r²SCAN, intrinsic part, bands filled at 300 K gives B15 Ta16 (C2, No. 5) a spin Hall conductivity σSH from the r2SCAN meta-GGA of -1584 ħ/e S/cm and a r2SCAN spin Hall conductivity with spin polarization parallel to the spin current of 258 ħ/e S/cm.
r²SCAN, intrinsic part, bands filled at 300 K gives PtBi6Te2 (P-3m1) a spin Hall conductivity σSH from the r2SCAN meta-GGA of 670 ħ/e S/cm and a r2SCAN spin Hall conductivity with spin polarization parallel to the spin current of 187 ħ/e S/cm.
r²SCAN, intrinsic part, bands filled at 300 K predicts that pilsenite (Bi4Te3) has a spin Hall conductivity σSH from the r2SCAN meta-GGA of 552 ħ/e S/cm and a r2SCAN spin Hall conductivity with spin polarization parallel to the spin current of 293 ħ/e S/cm.
r²SCAN, intrinsic part, bands filled at 300 K gives Bi3 K2 Tl1 (P-3m1, No. 164) a spin Hall conductivity σSH from the r2SCAN meta-GGA of 184 ħ/e S/cm and a r2SCAN spin Hall conductivity with spin polarization parallel to the spin current of 95 ħ/e S/cm.
r²SCAN, intrinsic part, bands filled at 300 K predicts that HfTa23C12 (P3m1) has a spin Hall conductivity σSH from the r2SCAN meta-GGA of -1282 ħ/e S/cm and a r2SCAN spin Hall conductivity with spin polarization parallel to the spin current of 74 ħ/e S/cm.
r²SCAN, intrinsic part, bands filled at 300 K predicts that ThHTe (P4/nmm) has a spin Hall conductivity σSH from the r2SCAN meta-GGA of -26 ħ/e S/cm and a r2SCAN spin Hall conductivity with spin polarization parallel to the spin current of 17 ħ/e S/cm.
r²SCAN, intrinsic part, bands filled at 300 K gives Ge1 Ir4 Pd4 (I4/mmm, No. 139) a spin Hall conductivity σSH from the r2SCAN meta-GGA of 977 ħ/e S/cm and a r2SCAN spin Hall conductivity with spin polarization parallel to the spin current of 668 ħ/e S/cm.
r²SCAN, intrinsic part, bands filled at 300 K gives Au3 Ir2 La1 (P6/mmm, No. 191) a spin Hall conductivity σSH from the r2SCAN meta-GGA of 324 ħ/e S/cm and a r2SCAN spin Hall conductivity with spin polarization parallel to the spin current of 182 ħ/e S/cm.